DFT results

MoNi6Al (P4/mmm, No. 123) by DFT (r2SCAN) -> average Bader volume of Mo 12.6 Å^3, average Bader volume of Ni 12.0 Å^3, average Bader volume of Al 5.4 Å^3
Zr4Pd7Ga6 (Im-3m, No. 229) by DFT (r2SCAN) -> average Bader volume of Zr 14.3 Å^3, average Bader volume of Pd 18.9 Å^3, average Bader volume of Ga 15.5 Å^3
Y4AsS3 (I4/mmm, No. 139) by DFT (r2SCAN) -> average Bader volume of Y 15.4 Å^3, average Bader volume of As 31.8 Å^3, average Bader volume of S 27.6 Å^3
CaAgF5 (P-1, No. 2) by DFT (r2SCAN) -> average Bader volume of Ag 13.0 Å^3, average Bader volume of Ca 12.2 Å^3, average Bader volume of F 16.7 Å^3
Nb12MoIn3 (Pmmm) by DFT (r2SCAN) -> average Bader volume of Nb 17.6 Å^3, average Bader volume of Mo 20.4 Å^3, average Bader volume of In 21.0 Å^3
Fr2KTaPo4 (I-42m, No. 121) by r2SCAN+rVV10 -> average Bader volume of Fr 45.4 Å^3, average Bader volume of K 25.4 Å^3, average Bader volume of Ta 21.1 Å^3, average Bader volume of Po 60.5 Å^3
BaPtAg2 (R3m, No. 160) by DFT (r2SCAN) -> average Bader volume of Ba 28.9 Å^3, average Bader volume of Pt 27.9 Å^3, average Bader volume of Ag 23.4 Å^3
Y6Ni2S (P2_1/c, No. 14) by DFT (r2SCAN) -> average Bader volume of Y 22.2 Å^3, average Bader volume of Ni 34.8 Å^3, average Bader volume of S 25.8 Å^3
NiPd6Cu2 (Fmmm, No. 69) by DFT (r2SCAN) -> average Bader volume of Ni 10.8 Å^3, average Bader volume of Pd 15.3 Å^3, average Bader volume of Cu 10.8 Å^3
BaNi2(PO4)2 (R-3, No. 148) by r2SCAN+U -> average Bader volume of Ba 24.3 Å^3, average Bader volume of Ni 8.3 Å^3, average Bader volume of P 2.8 Å^3, average Bader volume of O 13.7 Å^3
NiRu3Sb12 (R-3) by r2SCAN+rVV10 -> average Bader volume of Ni 14.5 Å^3, average Bader volume of Ru 19.6 Å^3, average Bader volume of Sb 26.5 Å^3
ordered Sr0.5Ca0.5S3 (C2, No. 5) by DFT (r2SCAN) -> average Bader volume of Sr 19.0 Å^3, average Bader volume of Ca 14.1 Å^3, average Bader volume of S 26.3 Å^3
Ta4NiAs (I422, No. 97) by DFT (r2SCAN) -> average Bader volume of Ta 16.2 Å^3, average Bader volume of Ni 14.0 Å^3, average Bader volume of As 17.4 Å^3
Sc(SeO3)Br (Pnma) by DFT (r2SCAN) -> average Bader volume of Sc 8.9 Å^3, average Bader volume of Se 15.1 Å^3, average Bader volume of Br 34.8 Å^3, average Bader volume of O 14.5 Å^3
V6WRu5 (Cmmm) by DFT (r2SCAN) -> average Bader volume of V 9.4 Å^3, average Bader volume of W 17.6 Å^3, average Bader volume of Ru 17.7 Å^3
PbGdAgTe3 (P2_1/m, No. 11) by r2SCAN+rVV10 -> average Bader volume of Ag 20.8 Å^3, average Bader volume of Pb 27.0 Å^3, average Bader volume of Gd 18.6 Å^3, average Bader volume of Te 39.9 Å^3